Simulation summary

BeCd2ZnTe4 in R3m
functional: r2SCAN+D4
remark: doubtful: it includes the strain energy of another functional's geometry
heat of formation: -0.46 eV/atom

CsLiCdS2 in I-4m2
functional: DFT-PBEsol
heat of formation: -1.10 eV/atom

indium niobate in Cmmm
functional: DFT-PBEsol
heat of formation: -2.25 eV/atom

Hf2NbMo3 in R-3m
functional: LAK
heat of formation: -0.14 eV/atom

ordered Hf0.5Ti0.5S2 in Pmn21
functional: DFT-r2SCAN
heat of formation: -1.52 eV/atom

LaNiZnGa in R3m
functional: DFT-PBEsol
heat of formation: -0.43 eV/atom

MgYCu2 in P63/mmc
functional: DFT (LDA)
heat of formation: -0.22 eV/atom

cadmium pyrophosphate in C2/m
functional: DFT-HSE06
heat of formation: -2.02 eV/atom

InIBr2 in Cm
functional: r2SCAN+rVV10
remark: doubtful: it includes the strain energy of another functional's geometry
heat of formation: -1.11 eV/atom

Cu2InGaTe2Se2 in Fmm2
functional: AM05
remark: doubtful: it includes the strain energy of another functional's geometry
heat of formation: -0.32 eV/atom

Mg4AuCu3 in P4/mmm
functional: DFT-r2SCAN
heat of formation: -0.20 eV/atom

KNaCaSn in F-43m
functional: PET-MAD-S 1.6 (machine-learned potential)
heat of formation: -0.38 eV/atom

W6PtAl in Pm-3
functional: DFT (LDA)
heat of formation: -0.07 eV/atom

Ta3MoW4 in P4/mmm
functional: DFT-HSE06
heat of formation: -0.11 eV/atom

Mg3Ir2RhSn3 in P-62m
functional: DFT-r2SCAN
heat of formation: -0.41 eV/atom

MgZn4Se4Te in Imm2
functional: WC
heat of formation: -0.66 eV/atom

In2AlN2As in P3m1
functional: DFT-HSE06
remark: doubtful: it includes the strain energy of another functional's geometry
heat of formation: -0.18 eV/atom

BaSnN2 in I-42d
functional: DFT-PBEsol
heat of formation: -0.41 eV/atom

Ca4AlGa3O10 in Fmm2
functional: r2SCAN+rVV10
heat of formation: -2.84 eV/atom

Sn2Pb4SiO8 in I-4m2
functional: r2SCAN+rVV10
heat of formation: -1.67 eV/atom

Ta2WVC4 in Cmmm
functional: DFT-PBEsol
heat of formation: -0.41 eV/atom

vanadium disulfide in P63mc
functional: r2SCAN+D3(BJ)
remark: doubtful
heat of formation: -1.10 eV/atom

Ra3SrS4 in Cmmm
functional: DFT-PBEsol
heat of formation: -2.01 eV/atom

BaSr2O3 in Immm
functional: DFT (LDA)
heat of formation: -2.97 eV/atom